Within HSE06 on r2SCAN geometries, an In atom (neighbours O at 2.10, 2.17, 2.24 and 2.35 Å; nearest metal In at 3.16 Å; 2.08 Å from the defect) with the most spin in its sphere at an O vacancy holding one H (charge 0; as H on metal; the missing O was bonded to 2 In and 1 Ga; nearest metals In at 2.1 Å, Ga at 2.2 Å, In at 2.4 Å, Zn at 3.8 Å and In at 3.9 Å) in amorphous InGaZnO_x (In/Ga/Zn molar ratio 10/1/1) (remark: not checked against measurements; a learned potential made the glass; it may ionize in a larger cell; this method's Ga and In couplings were 30 to 70% too small in two measured radicals; the isotropic part lacks core polarization; this form is never the stable one in HSE06) is found to have an isotropic ¹¹⁵In hyperfine coupling of 5310 MHz, a principal ¹¹⁵In hyperfine value (smallest in size) of 5222 MHz, a principal ¹¹⁵In hyperfine value (middle in size) of 5225 MHz and a principal ¹¹⁵In hyperfine value (largest in size) of 5482 MHz.
An In atom (neighbours O at 2.09, 2.10, 2.14, 2.26 and 2.35 Å; nearest metal Ga at 3.08 Å; 2.47 Å from the defect) at an O vacancy holding one H (charge 0; as H on metal; the missing O was bonded to 1 In and 2 Ga; nearest metals Ga at 1.8 Å, Ga at 1.9 Å, In at 2.5 Å, In at 3.3 Å and Ga at 3.4 Å) in amorphous In-Ga oxide (In:Ga = 1:2) was studied in HSE06 on r2SCAN geometries (remark: not checked against measurements; a learned potential made the glass; this method's Ga and In couplings were 30 to 70% too small in two measured radicals; the isotropic part lacks core polarization; this form is never the stable one in HSE06), where its isotropic ¹¹⁵In hyperfine coupling equals 679 MHz, its principal ¹¹⁵In hyperfine value (smallest in size) equals 639 MHz, its principal ¹¹⁵In hyperfine value (middle in size) equals 641 MHz and its principal ¹¹⁵In hyperfine value (largest in size) equals 758 MHz.